First-principles data

Q: What does transition-state theory on optB88-vdW//r²SCAN+rVV10 give for the reaction [C8H17O3P]H* + RuO4 → [C8H17O3P]ORuO2(OH)* at a full inhibitor layer of octylphosphonic acid (bound by OctPO3H2 + OH* → PC8H18O3* + H2O; 4.1 per nm²), less one molecule per cell, on a-SiO2 (4.1 OH/nm²) (1.45 nm² supercell, gas pressure 10 Pa) (remark: not checked against measurements; an unconfirmed saddle; one patch of a glass that a learned potential made; the reference layer relaxed to a lower form; the slab has a lower form; with estimated vibrations)?
A: The log10 of the net rate per site in s⁻¹, ignoring competing reactions (150 °C) is -7.0, the log10 of the net rate per site in s⁻¹, ignoring competing reactions (250 °C) is -5.5 and the log10 of the net rate per site in s⁻¹, ignoring competing reactions (350 °C) is -5.2.